DFT results

## the gas-phase dissociative electron attachment e⁻ + As(tBu)Cl2 → AsCl2 + tBu⁻
B2GP-PLYP-D3(BJ)//ωB97X-D3(BJ) results
remark: not checked against measurements
0 K thermochemical threshold energy: 2.63 eV

## amorphous SiO2 with 4.1 OH per nm², band of the bend of OH bonded to Si (mixed with the Si-O stretch of OH bonded to Si; motion of the slab's own bonds; the higher in wavenumber of 2 such; one mode per cell) at the reacting site before the step O-H* + SiMe3Cl → O-SiMe2Cl* + CH4, 1.5 nm² cell
r2SCAN+rVV10 results
remark: not checked against measurements; one small patch, and a learned potential made the glass; less sure, as it couples to atoms that were held
IR intensity per cell with the field normal to the surface: 79 km/mol

## a-InGaZnO4:O_i, site hosting a peroxide anion at net defect charge 0, cation–O distances 1.91 Å (Ga) and 2.13 Å (In) for one atom, 2.19 and 2.33 Å (both In) for the other, electron chemical potential at the CBM, ½O2 reference state
r2SCAN meta-GGA results
remark: a learned potential made the glass; not checked against measurements, and a related check on crystals missed; a single hole may be bound too weakly; one site in one model
formation energy of the defect in the -1 charge state: 0.03 eV

## hydroxylated α-Al2O3(0001) with 15.3 bridging OH/nm², reaction O-AlMe2* + H2O → O-AlMe(OH)* + CH4 (co-reactant's ligand exchange; following O-H* + AlMe3 → O-AlMe2* + CH4; the grafted Al is bonded to one O and one OH of the surface), periodic surface cell, 1.37 nm²
transition-state theory on ωB97M-V//r2SCAN+rVV10 results
remark: r2SCAN+rVV10 missed its lab check on barriers
base-10 logarithm of the per-site rate (s⁻¹, per free site) of barrier crossing from the gas at 1 Torr and 100 °C: 2.0
base-10 logarithm of the per-site rate (s⁻¹, per free site) of barrier crossing from the gas at 1 Torr and 200 °C: 1.8
base-10 logarithm of the per-site rate (s⁻¹, per free site) of barrier crossing from the gas at 1 Torr and 300 °C: 1.8
base-10 logarithm of the per-site rate (s⁻¹, per free site) of barrier crossing from the gas at 1 Torr and 400 °C: 1.8
log₁₀ of the first-order rate constant for reaction from the adsorbed state, in s⁻¹, at 100 °C: 4.3
log₁₀ of the first-order rate constant for reaction from the adsorbed state, in s⁻¹, at 200 °C: 5.8

## regular O atom near the a-HfO2/a-In3GaZn2O8 interface, 1.7 Å into the amorphous In3GaZn2O8 from interface 1, total charge +1, reaction: O-H → H on another O, sought towards the channel's middle
HSE06 hybrid DFT results
remark: one path at one site in one model; the products have a lower arrangement; not checked against measurements
energy of the transition state relative to the final state: 0.47 eV
reaction energy: 0.31 eV

## first transition state in the aqueous cleavage of the Ge-O bond of GeH2(GeH3)-OH (a cluster model of germanium) by H2O2 (keeping its O-O bond), 3 further explicit waters, etchant at 1 mol/L, associative path; at this point: Ge-O forms and 2 H transfers
ωB97M-V/SMD//B3LYP-D4 results
Ge(central)–O(leaving) Wiberg index: 0.50
central Ge atomic charge (IAO): 0.68 e
IAO atomic charge on the departing O atom: -0.90 e
Wiberg bond index (WBI) for the incipient Ge–O bond: 0.34

## AlCu3 [Pmmn], O at an interstitial site, axes labelled so that a is shorter than b
PBEsol + defect scattering theory results
remark: not checked against measurements
orientationally averaged specific residual resistivity (dilute limit): 11.1 μΩ cm per at.%

## bare Ru(0001), 3-hexyne adsorbed, 1.01 nm² cell
transition-state theory on rev-vdW-DF2//r2SCAN+rVV10 results
remark: this method missed its lab check on desorption
Ea(molecular desorption, 250 °C) in the Arrhenius rate law: 3.20 eV
base-10 logarithm of the rate constant for desorption of the intact molecule in s⁻¹ at 150 °C: -19.3
base-10 logarithm of the rate constant for desorption of the intact molecule in s⁻¹ at 250 °C: -12.0
base-10 logarithm of the rate constant for desorption of the intact molecule in s⁻¹ at 350 °C: -7.1
base-10 logarithm of the rate constant for desorption of the intact molecule in s⁻¹ at 450 °C: -3.5

## elementary step HCOOH* → HCOO* + H* on CO-covered Rh(111) with 9.9 preadsorbed CO per nm², cell cross-section 1.01 nm^2
harmonic transition-state theory on optB88-vdW//rev-vdW-DF2 results
remark: the same calculation in rev-vdW-DF2 missed its lab check on clean surfaces' barriers; the barrier may be too high, as the path starts above the reactants' lowest state; any barrier to entering the layer is left out
log10 of the reactive uptake coefficient at 300 °C, excluding site blocking by the layer: -3.0

## HF-modified wurtzite ZnO(10-10) (6.0 molecules/nm² adsorbed on the clean surface), removal of one surface atom as H2O(g), 1.34 nm^2 surface supercell
RPBE//r2SCAN+rVV10 results
remark: not checked against measurements; a rebuilt layer, which a real surface needn't reach; an upper bound
removal energy at the easiest site found, with any ligands taken from the surface: 0.95 eV

## bare Ir(111) surface, Mo atom (in C4MoO4; bonded to 4 C, and to 3 Ir of the surface) of reacted Mo(CO)6 (split into C4MoO4 (on Ir) and 2 × CO (on Ir)), coverage 0.98 × 10¹⁴ cm⁻²
r2SCAN ΔSCF on r2SCAN+rVV10 geometries results
remark: its lab check passed, but had no case like this; its calibration, in a metal, may not carry over; other products may be lower; less sure for a transition metal in a compound
binding energy Eb of the molybdenum 3d5/2 level with respect to the Fermi energy after calibration to one experimental line: 227.52 eV

## a-In–Ga–Zn–O with cation ratio In:Ga:Zn = 2:2:1, 98 O atoms, pristine structure from quench run 7
r2SCAN meta-GGA results
remark: not checked against measurements; a learned potential made the glass
average initial-state O 1s binding energy shift of the 4 atoms bonded to 2 In and 1 Zn, relative to the average over all O atoms: -0.10 eV
average initial-state O 1s binding energy shift of the 7 atoms bonded to 3 In and 1 Ga, relative to the average over all O atoms: 0.24 eV
average initial-state O 1s binding energy shift of the 7 atoms bonded to 3 In and 1 Zn, relative to the average over all O atoms: 0.03 eV
average initial-state chemical shift in O 1s binding energy for the 6 sites that are 4-fold coordinated by indium, referenced to the mean over all oxygen sites: 0.06 eV
average initial-state O 1s binding energy shift of the 13 atoms bonded to 1 In and 2 Ga, relative to the average over all O atoms: -0.05 eV
initial-state O 1s core-level shift (CLS) averaged over the 7 sites bonded to 1 In, 2 Ga and 1 Zn and referenced to the mean binding energy of all O sites: 0.21 eV

## clean (110) surface of NiAl, surface Ni atom (bonded to 6 Al and 4 Ni, and to Mo of the adsorbate; 0.2 Å below the adsorbate-free surface's top heavy atom) beside intact adsorbed MoOCl4, coverage 1.08 × 10¹⁴ cm⁻²
r2SCAN on r2SCAN+rVV10 geometries results
remark: may be in another magnetic state; at best metastable, as a reacted form is lower
ground-state q_Bader(Ni): -1.91 e
Bader charge of Ni with the core hole (hole charge included): -1.20 e

## HfZrO4 [P21], W on Zr's site, an ordered alloy
r2SCAN meta-GGA results
remark: the spin is unsure
unpaired electron number in the q = +2 state: 0.0
unpaired electron number in the q = +1 state: 1
unpaired electron number in the q = 0 state: 2
unpaired electron number in the q = -2 state: 2
unpaired electron number in the q = -3 state: 1
unpaired electron number in the q = -4 state: 0.0

## amorphous In-Zn oxide (In:Zn = 1:3), O atom (bonded to 1 In and 3 Zn; 2.97 Å from the defect) at an O vacancy (charge +2; the missing O was bonded to 2 In and 2 Zn; nearest metals Zn at 1.8 Å, Zn at 2.4 Å, In at 2.6 Å, Zn at 2.6 Å and In at 2.7 Å)
HSE06 on r2SCAN geometries results
remark: such values missed their lab check; a learned potential made the glass
oxygen-17 quadrupolar coupling C_Q: -2.40 MHz

## bare W(110), reaction MoCl5 → MoCl4* + Cl* at a full inhibitor layer of aniline (bound by aniline → C6H6N* + ½ H2; 2.0 per nm²), less one molecule per cell,, 1.48 nm² cell, gas at 10 Pa
transition-state theory on rev-vdW-DF2//r2SCAN+rVV10 results
remark: not checked against measurements; with estimated vibrations
log10(k/s⁻¹) from the adsorbed state at 400 °C: 11.4